Crystal, Symmetry, Case, Theory, Remark, Result
EuIrIn₄, "Pmma, no. 51", -, r²SCAN, -, field gradient Vzz (Ir) 0.88 ×10²¹ V/m²; field gradient's asymmetry (Ir) 0.47
CuInZrS₃, "Cmcm, no. 63", -, r²SCAN + SOC, "The undoped crystal's own electrons and holes change the coefficient by 10 μV/K or more up to 10¹⁸ per cm³ at 600 K and up to 10¹⁹ at 900 K, and the second set's often at heavier doping and lower temperature too. Those values hang on the gap, and on giving electrons and holes the same relaxation time. r2SCAN usually makes a gap too narrow. HSE06 gives these bands a gap of 1.14 eV", undoped Seebeck coefficient (300 K) 241 μV/K
strontium zinc tungstate, "I4/m, no. 87", -, GW (G0W0 from r²SCAN), -, computed least direct gap 5.07 eV; quasiparticle weight at valence top 0.76; quasiparticle weight at conduction bottom 0.80; computed band gap with spin-orbit coupling 5.03 eV; computed least direct gap with spin-orbit coupling 5.04 eV
gallium monoarsenide, -, substitutional Se on the As site adjacent to Ga on the As site, HSE06, -, binding energy (positive if they attract) (Fermi level at the valence band's top) -0.07 eV; binding energy (positive if they attract) (Fermi level at mid-gap) 0.55 eV; binding energy (positive if they attract) (Fermi level at the conduction band's bottom) 0.59 eV; binding energy (positive if they attract) (between neutral defects) 1.27 eV
KCuS, Pnma, Mn on Cu's site, r²SCAN+rVV10 with HSE06 band edges, -, transition level above valence band (+1/0) 1.21 eV; transition level below conduction band (+1/0) 1.73 eV
NaZn4As3, R-3m, -, HSE06 + SOC, -, undoped Seebeck coefficient with scattering by density of states (300 K) 787 μV/K
Y₄CoSe₃, "P2/c, no. 13", -, r²SCAN, -, mean spins by Hirshfeld partitioning (Co) 0.56 μB
A-type neodymium sesquioxide, -, -, r²SCAN, -, hole polaron mass 3.9 m_e
Hf₃O₃N₂, "Cm, no. 8", "substitutional Nb on the Hf site, lattice site 2a (0.05 0 0.68), growth environment most favourable for its incorporation", r²SCAN with HSE06 band edges, -, formation energy with Fermi level at valence band top (charge +1) -1.41 eV; formation energy with Fermi level at valence band top (charge 0) 1.76 eV; formation energy with Fermi level at valence band top (charge -1) 5.25 eV; formation energy with Fermi level at valence band top (charge -2) 9.37 eV; formation energy with Fermi level at valence band top (charge -3) 13.19 eV
Zr₈Mn, "I4/mmm, no. 139", -, r²SCAN + SOC, -, "orbital moments (spins along c, Mn) -0.005 μB; orbital moments (spins along a, Mn) -0.005 μB"
Cu₂NpI₆, "C2/m, no. 12", -, r²SCAN+rVV10, -, energy above hull 64 meV/atom
Ba₂NiRuSi₂, "P4̄m2, no. 115", -, r²SCAN+rVV10, -, energy of formation -0.57 eV/atom